When HfF4 on Ru(0001)-(1×1)-H with H in fcc hollow sites (molecular adsorption, coverage 0.99 nm⁻²) is calculated with r2SCAN+rVV10, the net Bader charge on the adsorbate is -0.06 e and the work function change on adsorption is 0.29 eV.
When CH3C(O)2CHC(CH3)O adsorbed on Mo(321) is calculated with rev-vdW-DF2 (remark: some starts fell apart, so it may be short-lived), the net Bader charge on the adsorbate is -1.81 e, the work function change on adsorption (one adsorbate per 1.11 nm²) is -0.49 eV and the highest harmonic wavenumber of the adsorbate is 3099 cm-1.
When H2O2 on dried a-SiO2, free OH density 1.4 × 10¹⁴ cm⁻², with strained, exposed Si (molecular adsorption, coverage 0.69 nm⁻²) is calculated with r2SCAN+rVV10 (remark: one small patch, and a learned potential made the glass; the surface is metastable, as it has a lower form), the net Bader charge on the adsorbate is -0.06 e and the vacuum level shift on adsorption is -0.09 eV.